Compound & Space group & Method & Result \\
\hline
Y$_{2}$Au$_{6}$Al & P-3m1 & r2SCAN & resistivity times mean free path along worst axis 16.0 ×10⁻¹⁶ Ω m² \\
Sr$_{2}$Pd$_{12}$Si$_{7}$ & P-6 & r2SCAN & resistivity times mean free path along worst axis 29.0 ×10⁻¹⁶ Ω m² \\
Sc$_{2}$Bi & P4/nmm & r2SCAN & resistivity times mean free path along worst axis 58.7 ×10⁻¹⁶ Ω m²; spin polarisation of current 8 % \\
Ag$_{6}$CuSe$_{4}$ & I-42m & r2SCAN & resistivity times mean free path along worst axis 268 ×10⁻¹⁶ Ω m² \\